When near-surface N out-diffusion in Rh(100) (3 N* per cell, areal density 5.2 nm⁻², weakest-binding N emerging from its minimum-energy site ≤ 2.15 Å deep to its minimum-energy surface site, other N* staying adsorbed) is calculated with RPBE on rescaled rev-vdW-DF2 geometries (remark: not checked against measurements), the ZPE-uncorrected overall barrier is 0.11 eV.
We ran r²SCAN on r²SCAN+rVV10 geometries on a surface F atom (bonded to Hf; 0.5 Å below the adsorbate-free surface's top heavy atom; one of 2 alike) beside intact adsorbed CoCp(CO)2 on fluorinated monoclinic HfO2(-111), with 18.3 F per nm² (coverage 0.76 per nm²) (remark: the surface is metastable, as it has a lower form; a bond of the surface opens; less sure, as electrons probably drifted into a level that the hole pulls down) and found that its Bader charge of F with the core hole (hole charge included) is 0.04 e.